DFT results

- a-InGaZnO₄ obtained at a quenching rate of 3 K ps⁻¹, O atom (bonded to 3 In and 1 Ga; 3.32 Å from the defect) at an O vacancy (charge +2; the missing O was bonded to 3 In; nearest metals In at 1.9 Å, In at 2.3 Å, In at 2.3 Å, Ga at 3.0 Å and Ga at 3.5 Å): HSE06 on r²SCAN geometries (remark: such values missed their lab check; a learned potential made the glass) NQCC C_Q for ¹⁷O 2.77 MHz